Simulation summary

Task: estimate the PET-OMAD-S (machine-learned potential) result for trigonal ordered In$_{0.5}$Al$_{0.5}$Sb (P3m1, No. 156).
Answer: lowest optical phonon at the zone centre (negative if imaginary) 39.67 cm⁻¹

Q: What does MEAM (force field) give for cubic Mn$_{3}$Fe$_{5}$ (Im-3m, No. 229)?
A: The lowest optical phonon at the zone centre (negative if imaginary) is 99.73 cm⁻¹.